Simulation summary

We ran harmonic transition-state theory on RPBE//rev-vdW-DF2 on Cl elimination from Mo((CH₃)₃CN)2Cl₂* to Mo((CH₃)₃CN)2Cl* + Cl* on the Si-covered (11.4 per nm²) (110) face of molybdenum (cell cross-section 1.75 nm^2) (remark: the surface itself rearranges; an adsorbed state may be short-lived; may be too fast, as any rise to the separated fragments isn't counted; the reactant is unbound in this method, so this means little) and found that its log10(k_f/s⁻¹) at 200 °C is 10.6, its log10(k_f/s⁻¹) at 300 °C is 11.0 and its log10(k_f/s⁻¹) at 400 °C is 11.3. We ran harmonic transition-state theory on r2SCAN+rVV10//rev-vdW-DF2 on the reaction Ru(CH2CHCHCH2)(PhEt)* + O* → Ru(CH2CHCHCH2)* + cyclo[C(CH2CH3)CH(O)CHCHCHCH]* on Ru(10-15) precovered with 5.9 O per nm² (1.69 nm² cell, PhEt: ethylbenzene) (remark: the same calculation in rev-vdW-DF2 missed its lab check on clean surfaces' barriers; the layer rearranges into a higher form than its reference, and a lower one may exist; the search may have missed a lower arrangement of the layer; only an estimate, as no saddle converged; may be too fast, as any rise to the separated fragments isn't counted) and found that its 200 °C forward rate constant per site at unit coverages, log10(k/s⁻¹) is -3.4, its 300 °C forward rate constant per site at unit coverages, log10(k/s⁻¹) is -0.5 and its 400 °C forward rate constant per site at unit coverages, log10(k/s⁻¹) is 1.5. We ran harmonic transition-state theory on r2SCAN+rVV10//rev-vdW-DF2 on the dissociation of adsorbed BH₃ to adsorbed BH₂ and H on Rh(211) with 1.7 preadsorbed acetylacetonate ligands per nm² (1.78 nm² cell, acac: acetylacetonate) (remark: the same calculation in rev-vdW-DF2 missed its lab check on clean surfaces' barriers; the slab's lower magnetic state isn't used) and found that its log10(k_f/s⁻¹) at 200 °C is 13.0, its log10(k_f/s⁻¹) at 300 °C is 13.1 and its log10(k_f/s⁻¹) at 400 °C is 13.1. When cyclo[CH₂CH₂CH₂CH₂CH₂]* + * → cyclo[CH₂CH₂CH₂CH₂CH]* + H* on Mo/Si-terminated MoSi₂(110) of the tetragonal polymorph is calculated with harmonic transition-state theory on optB88-vdW//rev-vdW-DF2 (remark: the same calculation in rev-vdW-DF2 missed its lab check on barriers), the log10(k_f/s⁻¹) at 200 °C is 2.2, the log10(k_f/s⁻¹) at 300 °C is 4.0, the log10(k_f/s⁻¹) at 400 °C is 5.2, the log10 of the backward rate constant in site⁻¹ s⁻¹ at 300 °C and unit coverages is 6.5 and the log10 of the reaction probability per gas-surface collision at 300 °C is -6.2. When H transfer to the surface, AlH₂(N(CH₃)₃)* → AlH(N(CH₃)₃)* + H*, on Al-terminated Ni₂Al₃(101̄1) is calculated with harmonic transition-state theory on optB88-vdW//rev-vdW-DF2 (remark: the same calculation in rev-vdW-DF2 missed its lab check on barriers), the log10(k_f/s⁻¹) at 200 °C is 9.8, the log10(k_f/s⁻¹) at 300 °C is 10.5, the log10(k_f/s⁻¹) at 400 °C is 10.9 and the log10 of the backward rate constant in site⁻¹ s⁻¹ at 300 °C and unit coverages is 8.5. When the reaction Co(CH2CHCH2)* + H* → Co* + CH3CHCH2* on Co/Si-terminated CoSi2(110) is calculated with harmonic transition-state theory on r2SCAN+rVV10//rev-vdW-DF2 (remark: the same calculation in rev-vdW-DF2 missed its lab check on barriers; the saddle is only one stage's, and another may be higher; DFT didn't follow the whole path), the 200 °C forward rate constant per site at unit coverages, log10(k/s⁻¹) is 6.9, the 300 °C forward rate constant per site at unit coverages, log10(k/s⁻¹) is 8.0, the 400 °C forward rate constant per site at unit coverages, log10(k/s⁻¹) is 8.8 and the log10 of the backward rate constant in site⁻¹ s⁻¹ at 300 °C and unit coverages is 2.2. We ran harmonic transition-state theory on r2SCAN+rVV10//rev-vdW-DF2 on the reaction Ir(EtCp)(CO)2* → Ir(EtCp)(CO)* + CO* on Ir(111) (remark: the same calculation in rev-vdW-DF2 missed its lab check on barriers; an adsorbate's ring lies on the surface, and has nearly left its metal) and found that its log10(k_f/s⁻¹) at 200 °C is 10.7, its log10(k_f/s⁻¹) at 300 °C is 11.1 and its log10(k_f/s⁻¹) at 400 °C is 11.4. When the elementary step Al(CH₃)₂Cl₂* + NiCl* → Al(CH₃)Cl₂* + Ni(CH₃)Cl* on Al-terminated NiAl(100) is calculated with harmonic transition-state theory on r2SCAN+rVV10//rev-vdW-DF2 (remark: the same calculation in rev-vdW-DF2 missed its lab check on barriers; the saddle is only one stage's, and another may be higher; DFT didn't follow the whole path), the 200 °C forward rate constant per site at unit coverages, log10(k/s⁻¹) is 9.4, the 300 °C forward rate constant per site at unit coverages, log10(k/s⁻¹) is 9.9, the 400 °C forward rate constant per site at unit coverages, log10(k/s⁻¹) is 10.2 and the log10 of the backward rate constant in site⁻¹ s⁻¹ at 300 °C and unit coverages is 2.3. We ran harmonic transition-state theory on r2SCAN+rVV10//rev-vdW-DF2 on Si₃H₈* → SiH₃SiHSiH₃* + H* on Si-terminated C54-TiSi₂(111) with preadsorbed CH₃CH(CH₃)O at 4.4 nm⁻² (cell cross-section 1.36 nm^2) (remark: the same calculation in rev-vdW-DF2 missed its lab check on clean surfaces' barriers; the surface itself rearranges; the layer rearranges into a lower form than its reference; an adsorbed state may be short-lived; it may split as it lands; the layer has a lower arrangement that the search missed; counts from the reactant's rearranged layer; the top may be too high, as its layer is in a higher form than the reactant's; the search may have missed a lower arrangement of the layer) and found that its log10(k_f/s⁻¹) at 200 °C is -9.3, its log10(k_f/s⁻¹) at 300 °C is -6.0 and its log10(k_f/s⁻¹) at 400 °C is -3.7. We ran harmonic transition-state theory on RPBE//rev-vdW-DF2 on the reaction Si2Cl6* → 2 SiCl3* on Co/Si-terminated CoSi(100) precovered with 2.6 CH2CHCH2 per nm² (1.17 nm² cell) (remark: it may split as it lands; may be too fast, as any rise to the separated fragments isn't counted; the reactant is unbound in this method, so this means little) and found that its log10(k_f/s⁻¹) at 200 °C is -5.0, its log10(k_f/s⁻¹) at 300 °C is -1.9 and its log10(k_f/s⁻¹) at 400 °C is 0.4. When the reaction (EtCp)* → cyclo[C(CH2CH2)CHCHCHCH]* + H* on Al/Ru-terminated RuAl(110) is calculated with harmonic transition-state theory on optB88-vdW//rev-vdW-DF2 (remark: the same calculation in rev-vdW-DF2 missed its lab check on barriers), the log10(k_f/s⁻¹) at 200 °C is 7.4, the log10(k_f/s⁻¹) at 300 °C is 8.2, the log10(k_f/s⁻¹) at 400 °C is 8.9 and the log10 of the backward rate constant in site⁻¹ s⁻¹ at 300 °C and unit coverages is 6.5. When the reaction Ni(dmap)2* → Ni(CH3N(CH3)CH2C(CH3)O)(dmap)* + H* on Ni/Si-terminated NiSi(111) precovered with 2.6 Si per nm² (1.54 nm² cell, dmap: 1-dimethylamino-2-propoxide) is calculated with harmonic transition-state theory on RPBE//rev-vdW-DF2 (remark: the barrier may be too high, as the path starts above the reactants' lowest state; may be too fast, as any rise to the separated fragments isn't counted), the log10(k_f/s⁻¹) at 200 °C is 4.0, the log10(k_f/s⁻¹) at 300 °C is 5.6, the log10(k_f/s⁻¹) at 400 °C is 6.7 and the log10 of the reaction probability per gas-surface collision at 300 °C is -10.7. We ran harmonic transition-state theory on optB88-vdW//rev-vdW-DF2 on the reaction Pt(CH3)(Cp)* → Pt(CH3)* + (Cp)* on Pt(111) (remark: the same calculation in rev-vdW-DF2 missed its lab check on barriers; an adsorbate's ring lies on the surface, and has nearly left its metal; the saddle has no imaginary mode on a rigid slab) and found that its log10(k_f/s⁻¹) at 200 °C is 10.2, its log10(k_f/s⁻¹) at 300 °C is 10.8 and its log10(k_f/s⁻¹) at 400 °C is 11.2. We ran harmonic transition-state theory on r2SCAN+rVV10//rev-vdW-DF2 on adsorbed H₂ reacting with adsorbed Cl to give adsorbed HCl plus adsorbed H on the Al/Co-terminated (110) surface of CoAl precovered with 7.7 Cl per nm² (cell cross-section 0.91 nm^2) (remark: the same calculation in rev-vdW-DF2 missed its lab check on clean surfaces' barriers; it may split as it lands; the energy of spin polarization is rev-vdW-DF2's; DFT didn't follow the whole path; the slab's lower magnetic state isn't used) and found that its 200 °C forward rate constant per site at unit coverages, log10(k/s⁻¹) is 2.4, its 300 °C forward rate constant per site at unit coverages, log10(k/s⁻¹) is 3.7 and its 400 °C forward rate constant per site at unit coverages, log10(k/s⁻¹) is 4.6. We ran harmonic transition-state theory on rev-vdW-DF2 on the reaction Cu(P(CH3)3)(acac)* + H* → Cu(P(CH3)3)* + Hacac* on Al/Cu-terminated θ-CuAl2(101) (Hacac: acetylacetone (enol), acac: acetylacetonate) (remark: this method missed its lab check on barriers; only an estimate, as no saddle converged) and found that its 200 °C forward rate constant per site at unit coverages, log10(k/s⁻¹) is 5.1, its 300 °C forward rate constant per site at unit coverages, log10(k/s⁻¹) is 6.5, its 400 °C forward rate constant per site at unit coverages, log10(k/s⁻¹) is 7.4 and its log10 of the backward rate constant in site⁻¹ s⁻¹ at 300 °C and unit coverages is 6.8. We ran harmonic transition-state theory on optB88-vdW//rev-vdW-DF2 on Mo(C₆H₆)* dissociation to Mo* + C₆H₆* over Si-terminated Mo₅Si₃(110) (remark: the same calculation in rev-vdW-DF2 missed its lab check on barriers; only an estimate, as no saddle converged) and found that its log10(k_f/s⁻¹) at 200 °C is -13.2, its log10(k_f/s⁻¹) at 300 °C is -8.7 and its log10(k_f/s⁻¹) at 400 °C is -5.5.